Simulation summary

- YSeCl (Pmmn): SevenNet-0+D3(BJ) (machine-learned potential) bulk modulus 28 GPa
- VPt (Pm-3m): r2SCAN+rVV10 net magnetic moment μ 1.4 μ_B/atom
- V2GaC (P6_3/mmc), -1% uniaxial strain along [1-100]: r2SCAN+rVV10 volume 12 A^3/atom
- Sr2ZrAu3Sb4 (P-4m2): r²SCAN (remark: without LO-TO splitting) highest optical phonon frequency at Γ 207 1/cm
- TaMoReSe6 (Cm), +2.25% shear strain between [001] and [010]: HSE06+D3(BJ) computed bandgap energy 1.0 eV
- ZrNbV2Ge2 (P4mm): PET-OMat-S (machine-learned potential) (remark: without LO-TO splitting) highest optical phonon frequency at Γ 302 1/cm
- Fe3Si (Fm-3m), +2.4% uniaxial strain along [001]: HSE computed bandgap energy 0.0 eV [measured: unstrained Fe3Si (Fm-3m): band gap = 0 eV (metallic, no gap)]
- NaCuI6 (P-1): r²SCAN volume 43 A^3/atom